We ran HSE06 on Al2 Cs4 O5 in P-3m1, No. 164 and found that its computed direct band gap is 3.93 eV.